wurtzite AlN, complex formed by a Be dopant on an Al site and a C dopant on a N site, q = +1, S = 1/2, approximate Cs symmetry / DD-PBE0 on HSE06 geometries (remark: this charge is never the stable one) / sum of Al atomic spin populations: 0.18 electrons / sum of Be atomic spin populations: 0.00 electrons / sum of C atomic spin populations: 0.56 electrons / sum of N atomic spin populations: 0.26 electrons
ferroelectric orthorhombic HfO$_{2}$, complex formed by an Al dopant on a Hf site and an Al dopant on a Hf site, spin-1/2 center with charge -1 and roughly C1 symmetry / r²SCAN on HSE06 geometries (remark: this charge is never the stable one; the electron may be partly the host's own) / sum of Al atomic spin populations: -0.01 electrons / sum of Hf atomic spin populations: -0.01 electrons / sum of O atomic spin populations: 1.02 electrons
corundum (Al$_{2}$O$_{3}$), complex formed by a La dopant on an Al site and a Mg dopant on an Al site, spin-1/2 center with charge 0 and roughly C1 symmetry / r²SCAN on HSE06 geometries / sum of Al atomic spin populations: -0.01 electrons / sum of La atomic spin populations: 0.04 electrons / sum of Mg atomic spin populations: 0.00 electrons / sum of O atomic spin populations: 0.97 electrons
monoclinic ZrO2 (P21/c), Al on Zr's site next to N on O's site, charge -1, spin 1/2, on the O site with 3 Zr at a mean 2.09 Å, about C1 symmetry / hybrid DFT (HSE06) (remark: this charge is never the stable one) / sum of Al atomic spin populations: 0.00 electrons / sum of N atomic spin populations: 0.88 electrons / sum of O atomic spin populations: 0.12 electrons / sum of Zr atomic spin populations: -0.01 electrons
wurtzite GaN, complex formed by an Al dopant on a Ga site and a Be dopant on a Ga site, q = 0, S = 1/2, approximate Cs symmetry / DD-PBE0 on HSE06 geometries / sum of Al atomic spin populations: 0.00 electrons / sum of Be atomic spin populations: 0.01 electrons / sum of Ga atomic spin populations: -0.01 electrons / sum of N atomic spin populations: 1.00 electrons
α-quartz GeO2 (P3121), Al on Ge's site next to N on O's site, charge +1, spin 1/2, about C1 symmetry / PBEsol on HSE06 geometries / sum of Al atomic spin populations: 0.00 electrons / sum of Ge atomic spin populations: 0.02 electrons / sum of N atomic spin populations: 0.61 electrons / sum of O atomic spin populations: 0.37 electrons
hexagonal BN, complex formed by an Al dopant on a B site and a Be dopant on a B site, experimental lattice parameters, defect charge +1, spin state S = 1, approx. C1 / PBEsol on HSE06 geometries / sum of Al atomic spin populations: 0.01 electrons / sum of B atomic spin populations: 0.03 electrons / sum of Be atomic spin populations: 0.01 electrons / sum of N atomic spin populations: 1.96 electrons
4H-SiC, complex formed by an Al dopant on a Si site and an Al dopant on a Si site, 4H, 0 charge state, spin-1, both quasi-cubic Si sites, approximate Cs symmetry / DD-PBE0 on HSE06 geometries (remark: the ground state is unsure; probably depends on the cell's size) / sum of Al atomic spin populations: 0.06 electrons / sum of C atomic spin populations: 1.87 electrons / sum of Si atomic spin populations: 0.07 electrons
ordered Hf$_{0.5}$Zr$_{0.5}$O$_{2}$ (Pc), complex formed by an Al dopant on a Zr site and a Ta dopant on a Hf site, polar orthorhombic, layer-by-layer Hf/Zr ordering on (001), defect charge -1, total spin 1/2, defect point group ≈ C1 / DD-PBE0 on HSE06 geometries / sum of Al atomic spin populations: 0.00 electrons / sum of Hf atomic spin populations: 0.04 electrons / sum of O atomic spin populations: 0.24 electrons / sum of Ta atomic spin populations: 0.67 electrons / sum of Zr atomic spin populations: 0.05 electrons
ZrSiO$_{4}$ (I4$_{1}$/amd), complex formed by an Al dopant on a Si site and a P dopant on a Si site, q = +1, S = 1/2, approximate Cs symmetry / DD-PBE0 on HSE06 geometries / sum of Al atomic spin populations: -0.01 electrons / sum of O atomic spin populations: 1.03 electrons / sum of P atomic spin populations: 0.00 electrons / sum of Si atomic spin populations: 0.00 electrons / sum of Zr atomic spin populations: -0.02 electrons
bixbyite In$_{2}$O$_{3}$, complex formed by an Al dopant on an In site and a N dopant on an O site, charge state 0, total spin 1/2, In site with CN = 6 (avg. In–O 2.18 Å), point group ≈ C1 / PBEsol on HSE06 geometries / sum of Al atomic spin populations: -0.01 electrons / sum of In atomic spin populations: 0.01 electrons / sum of N atomic spin populations: 0.72 electrons / sum of O atomic spin populations: 0.27 electrons